Simulation summary

crystal	case	theory	remark	result
Cd-doped 4H-SiC (P6₃mc, 1.3×10²¹ cm⁻³, 2.78% of Si sites substituted)	periodic array of neutral dopants, site beside 4 C (hexagonal), at the undoped r2SCAN lattice, site symmetry 3m, no spin-orbit coupling	LAK on r²SCAN geometries	not checked against measurements; another form is close in energy, and other methods may prefer it; the valence band edge is ill-defined	calculated mean energy of the majority-spin impurity band in the gap (above the valence band edge) 0.15 eV; calculated bottom of the majority-spin impurity band in the gap (above the valence band edge) -0.02 eV; calculated top of the majority-spin impurity band in the gap (above the valence band edge) 0.40 eV; filling of the majority-spin impurity band in the gap 100 %; share on Cd of the majority-spin impurity band in the gap 16 %; share on Cd's neighbors of the majority-spin impurity band in the gap 37 %
GaAlAs2 (P-4m2) with C on 6.25% of the Al sites (6.8×10²⁰ cm⁻³)	ordered alloy, periodic array of neutral dopants, at the undoped r2SCAN lattice, no spin-orbit coupling	TASK on r²SCAN geometries	not checked against measurements	calculated mean energy of the majority-spin impurity band in the gap (above the valence band edge) 1.32 eV; calculated bottom of the majority-spin impurity band in the gap (above the valence band edge) 1.07 eV; calculated top of the majority-spin impurity band in the gap (above the valence band edge) 1.42 eV; filling of the majority-spin impurity band in the gap 98 %; share on C of the majority-spin impurity band in the gap 22 %; share on C's neighbors of the majority-spin impurity band in the gap 40 %
fluorine-doped 2H-WS2 (P63/mmc) at a doping concentration of 2.3×10²¹ cm⁻³ (6.25% of S sites)	bulk layered crystal, periodic array of neutral dopants, at the undoped r2SCAN+rVV10 lattice, site symmetry m, no spin-orbit coupling	HSE06 on r²SCAN+rVV10 geometries	not checked against measurements; another form is close in energy, and other methods may prefer it	calculated mean energy of the majority-spin impurity band in the gap (above the valence band edge) 0.07 eV; calculated bottom of the majority-spin impurity band in the gap (above the valence band edge) -0.04 eV; calculated top of the majority-spin impurity band in the gap (above the valence band edge) 0.22 eV; filling of the majority-spin impurity band in the gap 100 %; share on F of the majority-spin impurity band in the gap 6 %; share on F's neighbors of the majority-spin impurity band in the gap 73 %
β-Ga2O3 (space group C2/m) doped with 1.6×10²¹ cm⁻³ Ta (4.17% substitution on the Ga sublattice)	periodic array of neutral dopants, site beside 6 O, at the undoped r2SCAN lattice, site symmetry m, no spin-orbit coupling	TASK on r²SCAN geometries	not checked against measurements; dopant states pin the Fermi level, so the carrier count is an estimate	calculated mean energy of the majority-spin impurity band in the gap (above the valence band edge) 4.00 eV; calculated bottom of the majority-spin impurity band in the gap (above the valence band edge) 3.89 eV; calculated top of the majority-spin impurity band in the gap (above the valence band edge) 4.05 eV; filling of the majority-spin impurity band in the gap 100 %; share on Ta of the majority-spin impurity band in the gap 78 %; share on Ta's neighbors of the majority-spin impurity band in the gap 9 %
2H-MoTe2 (space group P63/mmc) with Tc replacing 4.17% of the Mo atoms (5.4×10²⁰ cm⁻³)	bulk layered crystal, periodic array of neutral dopants, at the undoped r2SCAN+rVV10 lattice, site symmetry mm2, no spin-orbit coupling	r²SCAN on r²SCAN+rVV10 geometries	not checked against measurements; another form is close in energy, and other methods may prefer it	calculated mean energy of the majority-spin impurity band in the gap (above the valence band edge) 0.46 eV; calculated bottom of the majority-spin impurity band in the gap (above the valence band edge) 0.33 eV; calculated top of the majority-spin impurity band in the gap (above the valence band edge) 0.52 eV; filling of the majority-spin impurity band in the gap 100 %; share on Tc of the majority-spin impurity band in the gap 23 %; share on Tc's neighbors of the majority-spin impurity band in the gap 13 %